Simulation summary

Within AFQMC on the volume (against r²SCAN), trigonal Bi₂SrO₆ (space group No. 162) is found to have a relative AFQMC correction to the equilibrium volume of -1.7 %.
Within DFT-r2SCAN, orthorhombic Ir₂CoCr (space group No. 59) is found to have a volume of 13.0 A^3/atom.
tetragonal NiTc (space group No. 141) was studied in DFT-r2SCAN, where its mass density equals 10.52 g/cc, its decomposition energy (negative if stable) equals 92 meV per atom, its cohesive energy equals 5.44 eV per atom and its DOS at the Fermi level equals 0.93 per eV per atom.
rhombohedral Cd₅SeS₄ (space group No. 160) was studied in HSE06+D3, where its calculated band gap equals 1.77 eV.
Within r²SCAN+U, cubic NiMg₃O₄ (space group No. 221) is found to have a bulk modulus of 175 GPa.
Within DFT-HSE06, monoclinic InBi₂Se₄I (space group No. 12) is found to have a calculated band gap of 1.66 eV.
The (100) surface of NaUO3 (space group Pnma) was studied in DFT-r2SCAN, where its specific surface energy equals 1.09 J m-2.
Within r²SCAN+U, monoclinic CoCu₂SiO₅ (space group No. 12) is found to have a mass density of 4.75 g/cc and a decomposition energy (negative if stable) of 37 meV per atom.